{"compound": "4H-SiC", "space_group": "P63mc", "system": "interstitial B, 4H polytype, charge +2, spin 1/2, about C3v symmetry, nucleus: C with 4 Si at 1.88 to 1.90 Å, 4.22 Å from the atom with the most spin, mean of 3 alike", "method": "DD-PBE0 on HSE06 geometries", "isotropic ¹³C hyperfine coupling constant [MHz]": 24.9, "b(¹³C) (where A∥ = a + 2b) [MHz]": 2.47, "Voronoi spin population of the atom [electrons]": 0.025}